First-principles data

PBE+D3(BJ) gives Ga$_3$SeS$_2$ (space group C2/m) an energy of formation of -0.67 eV/atom. DFT-r2SCAN predicts that Na4Se5S (space group Cm) has an energy of formation of -0.78 eV/atom. DFT-r2SCAN gives BaGeO3 (space group P212121) an energy of formation of -2.52 eV/atom. PET-MAD-S 1.6 (machine-learned potential) predicts that GaP (space group R-3m) has an energy of formation of -0.39 eV/atom. Measurements on GaP (sphalerite, F-43m) find a formation enthalpy of -24.8 kcal/mol (298 K, from cell with red phosphorus, emf). DFT-PBE predicts that ordered Cs$_{0.5}$Na$_{0.5}$Au (space group P4/mmm) has an energy of formation of -0.25 eV/atom. r²SCAN+D3(BJ) predicts that ordered Al$_{0.75}$Ga$_{0.25}$As (space group P-43m) (remark: doubtful: it includes the strain energy of another functional's geometry) has an energy of formation of -0.56 eV/atom. DFT (LDA) gives CdMgZn2Te4 (space group Pm) an energy of formation of -0.48 eV/atom. rev-vdW-DF2 predicts that Mg$_3$ICl$_5$ (space group P31m) has an energy of formation of -1.93 eV/atom. DFT-r2SCAN gives a sheet of InGaS2 an energy of formation of -0.73 eV/atom. DFT (LDA) gives PtNiGeSi (space group Pmc2$_1$) (remark: doubtful: it includes the strain energy of another functional's geometry) an energy of formation of -0.50 eV/atom. PBE+D3 gives CaHgF4 (space group Cmmm) an energy of formation of -2.81 eV/atom. RPBE gives ordered PtGe$_{0.25}$Si$_{0.75}$ (space group Pm) (remark: doubtful: it includes the strain energy of another functional's geometry) an energy of formation of -0.57 eV/atom.